Computed values

Hg2SSe (Pmn21); HSE06; calculated electronic band gap: 0.00 eV
C$_{2}$NTi$_{3}$ (P$\bar{3}$m1); RPA@r²SCAN; ΔE$_{f}$: -1.23 eV atom⁻¹
NiAs-type STi; PBEsol (remark: doubtful: the average over energy may be far from the value at the Fermi level itself, and can even change the other way); electronic density of states near the Fermi level (within about 0.2 eV): 0.560 states/eV per atom
SeSiY$_{2}$ (P4/mmm); MS-B86bl; calculated electronic band gap: 0.00 eV
IrTaTi$_{2}$ (P4$_{2}$/mmc); vdW-DF-cx (remark: doubtful: it includes the strain energy of another functional's geometry); ΔE$_{f}$: -0.57 eV atom⁻¹
Ge$_{2}$MgSiY (P3m1), keeping the MgYGaGe$_{2}$ lattice; r²SCAN; mean nearest-neighbour distance: 2.661 Å; avg. NN distance at the Si site (4 neighbors): 2.602 Å
Na$_{2}$Rh (Fm$\bar{3}$m); LDA; lowest zone-centre optic mode frequency (negative when imaginary): 163.6 1/cm
GeHfO$_{8}$Pb$_{2}$ (Cmm2); SevenNet-l3i5 (machine-learned potential); G$_{H}$: 65.75 GPa; E$_{VRH}$: 172.1 GPa; Voigt-Reuss-Hill Poisson ratio ν$_{VRH}$: 0.309; longitudinal sound speed in the polycrystalline material: 5.283 km/s; S-wave velocity of the polycrystalline material: 2.778 km/s; θ$_{D}$ from the mean sound velocity: 394.5 K
ordered Zr$_{0.25}$Ti$_{0.75}$S$_{2}$ (R$\bar{3}$m), P = 3 GPa; LDA (remark: without LO-TO splitting); top zone-centre optical mode: 391 1/cm
rhombohedral Bi$_{2}$Se$_{3}$ (R$\bar{3}$m), -1.5% uniaxial strain parallel to [0001]; r²SCAN; calculated minimum direct energy gap: 0.534 eV [expt.: unstrained Bi2Se3 (tetradymite, R-3m): band gap 0.27 eV (298 K)]
ordered Sr$_{2}$ZnSb$_{0.5}$As$_{0.5}$Bi (Cm); PET-OMAD-S (machine-learned potential); ΔE$_{f}$: -0.79 eV atom⁻¹
GaIr$_{2}$Zn (P4/mmm); PBEsol; ΔE$_{f}$: -0.33 eV atom⁻¹